Calculated properties

| formula | symmetry | theory | bulk modulus [GPa] |
|---|---|---|---|
| Ga7Sr2Zn | P-4m2 | r2SCAN | 58 |
| K2MgO6Pt2 | C2/m | r2SCAN | 94 |
| BaGa4Pt2 | Immm | r2SCAN | 91 |
| Ca2Mn2Si4O11(OH)4·2H2O | C2 | r²SCAN+U | 79 |
| ScTiCu4ZnAl | P4/mmm | r2SCAN | 129 |
| Au2RhZn8 | C2/m | r2SCAN | 100 |
| Y10IrAl3 | P63/mmc | r2SCAN | 56 |
| AgPdZr | I4mm | r2SCAN | 143 |
| PdTiZr6 | I4/mmm | r2SCAN | 100 |
| Al24CrMn | C2/m | r2SCAN | 82 |
| Ba2Bi4Cd3 | Cmce | r²SCAN+rVV10 | 41 |
| GaGe3Ir4Y2 | P-4m2 | r2SCAN | 173 |